Simulation summary

crystal  symmetry  case  functional  remark  result
reaction Al(CH3CH(CH2)CH3)3* → Al(CH3CH(CH2)CH3)2* + CH3CH(CH2)CH3* on Al/Sc-terminated Al3Sc(111) precovered with 2.5 (Cp) per nm²  -  2.03 nm² cell  r2SCAN+rVV10//rev-vdW-DF2  the same calculation in rev-vdW-DF2 missed its lab check on clean surfaces' barriers; the surface itself rearranges; any barrier to entering the layer is left out  ETS relative to the gas-phase reactant -0.24 eV
Cl on N's site beside Cl on N's site in free-standing monolayer h-BN  -  -  r2SCAN+rVV10 with spin–orbit coupling  the same atoms are lower as another defect; the conduction band edge is a weakly bound state; such values missed their lab check  trap depth Ec − Et (0/−1) 1.15 eV
Zn-doped GaSb (F-43m, 5.5×10²⁰ cm⁻³, 3.12% of Ga sites substituted)  -  periodic array of neutral dopants, at the undoped r2SCAN+rVV10 lattice, no spin-orbit coupling  TASK on r2SCAN geometries  not checked against measurements  εv − εF 0.266 eV; εc − εF 1.161 eV
Sn substituting for Cu at the (211) twin boundary of θ-CuAl2  -  2.71 solute atoms per nm²  r²SCAN  may include another fault beside the boundary; a lower, rearranged form isn't counted  minimum Sn-Cu distance 2.54 angstrom; minimum Sn-Al distance 2.75 angstrom; Bader charge on the tin solute -1.02 e; dilation normal to the GB plane relative to the clean GB 0.39 angstrom
ZnTe (F-43m) with Al on 1.56% of the Zn sites (2.8×10²⁰ cm⁻³)  -  periodic array of neutral dopants, at the undoped r2SCAN+rVV10 lattice, no spin-orbit coupling  TASK on r2SCAN geometries  not checked against measurements; the sampled k-points may miss some valleys  EF − E_CBM of the pure host at equal electron concentration with a homogeneous compensating background charge 0.389 eV
gaseous ZnH  -  name: zinc monohydride  binary-encounter-Bethe (BEB) theory on G0W0 levels//ωB97X-D3(BJ)  not checked against measurements  incident electron energy at maximum ionization cross section 68 eV
rutile TiO2  P42/mnm  Os on Ti's site, net spin 2 μB at charge +2 and 3 μB at charge +1  r²SCAN  depends on the cell's size  mass-weighted displacement ΔQ between charge states +2 and +1 1.25 amu^½ Å; largest shift in atomic position between the relaxed +2 and +1 charge states 0.07 angstrom
aminated m-HfO2(001) surface with bridging NH2 and bridging OH coverages of 3.8 and 3.8 nm⁻², respectively  -  Hf atom (in C8H25HfN4; bonded to 4 N, and to O and N of the surface) of reacted Hf(NMe2)4 (turned into C8H25HfN4 (with H from the slab, on N and O)), coverage 0.95 per nm²  PBEsol ΔSCF on r2SCAN+rVV10 geometries  its lab check passed, but had no case like this; the surface is metastable, as it has a lower form; other products may be lower; less sure for a transition metal in a compound  EB(Hf 4f7/2) − EB(substrate Hf 4f7/2) -0.76 eV